{"formula": "CdZr2NiIn", "sg": "Cmmm", "xc": "SCAN", "calculated Eg [eV]": 0.0}
{"formula": "Al3As2N", "sg": "Imm2", "xc": "PBE+D3", "calculated Eg [eV]": 0.0}
{"formula": "Cu2ZnSnSe4", "sg": "I-42m", "case": "+1.5% biaxial strain in the (100) plane", "observed": "unstrained Cu2ZnSnSe4 (tetragonal, I-4): band gap = 1.0 eV", "xc": "HSEsol", "calculated Eg [eV]": 0.3}
{"formula": "Cd2TeS", "sg": "P-4m2", "xc": "GW (G0W0@PBE)", "calculated Eg [eV]": 1.0}
{"formula": "GaIn7Se7W", "sg": "P3m1", "xc": "vdW-DF-C09", "calculated Eg [eV]": 0.0}
{"formula": "CdPb3SeTe3", "sg": "Pmmm", "case": "uniaxial strain ∥ [010]: -3.6%, transverse dimensions constant", "xc": "LDA", "calculated Eg [eV]": 0.0}
{"formula": "NbAlN2", "sg": "P-3m1", "case": "-1.2% biaxial strain in the (0001) plane", "xc": "LDA", "calculated Eg [eV]": 0.0}
{"formula": "CuZr", "sg": "Cm", "case": "+3% (010) biaxial strain", "xc": "r2SCAN", "calculated Eg [eV]": 0.0}